[r2SCAN] Nb2CoPt (space group P4/mmm): density of electronic states g(E) within roughly 0.4 eV on either side of the Fermi level = 0.763 states/eV per atom
[r2SCAN] In2CuAgSe2Te2 (space group No. 5), antimony substituting for tellurium (Sb_Te), sublattice concentration 1/8 (remark: doubtful: a missing or small moment may come from starting with too little spin, or none): theoretical E_gap (HOMO-LUMO) = 0.000 eV
[r²SCAN+rVV10] Si2Se (space group No. 63), 2D sheet, 3L: VBM depth below vacuum = 4.78 eV
[Stillinger-Weber (force field)] Cd5S2Se2Te(010) slab (space group No. 8), 8.6-Å-thick slab: surface energy γ = 0.76 J m-2
[HSE06] Ga3PdPt4Sr2 (space group No. 115), silicon substituting for gallium (Si_Ga) (8-fold site), sublattice concentration 1/12: density of electronic states g(E) within roughly 0.4 eV on either side of the Fermi level = 0.337 states/eV per atom
[GW (G0W0 from r²SCAN)] RbLaSe2 (space group R-3m), (11-20) surface, 4.4 Å film: theoretical minimum vertical band gap = 5.267 eV
[DSH] NbAlLu2O7 (space group No. 8): theoretical maximum gap around the Fermi energy = 7.591 eV, theoretical E_gap (HOMO-LUMO) = 7.591 eV
[PET-OMat-S (machine-learned potential)] Co3Cr (space group No. 221): V/N = 10.7 Å³/atom
[LDA] Pb2MgS3 (space group No. 164), selenium substituting for sulfur (Se_S) (next to 3 Mg and 3 Pb), sublattice concentration 1/12: theoretical E_gap (HOMO-LUMO) = 0.175 eV, theoretical maximum gap around the Fermi energy = 0.316 eV
[PBEsol] Ni5Pd2Fe2 (space group No. 12): compression modulus = 210 GPa
[N12] Y3CuAl3 (space group P-1), Ge substituting for Al (next to 2 Al), 1 in 12: substitution energy E_sub = -1.22 eV
[AM05] In4AgNi (space group No. 123), neutral indium vacancy defect (Vac_In), 24-atom host supercell, chemical potentials taken from the elemental phases (remark: doubtful: it includes the strain energy of another functional's geometry): defect formation energy = 1.37 eV
[HSE06] TiPt2Zn2 (space group C2/m), (001) surface, 13.3 Å film: workfunction = 4.57 eV
[r²SCAN+SOC] Sn6MgCa (space group No. 123), neutral tin vacancy defect (Vac_Sn) (next to 2 Ca, 2 Mg and 8 Sn), 32-atom host supercell, chemical potentials taken from the elemental phases (remark: doubtful: it includes the strain energy of another functional's geometry): defect formation energy = 0.23 eV
[HSE06+D3(BJ)] Ta2BSe2 (space group No. 166), 2D sheet, 3L: density of electronic states g(E) within roughly 0.2 eV on either side of the Fermi level = 0.256 states/eV per atom
[r²SCAN+SOC] In3Hf2Mg(100) slab (space group No. 65), 4.2-Å-thick slab: workfunction = 3.91 eV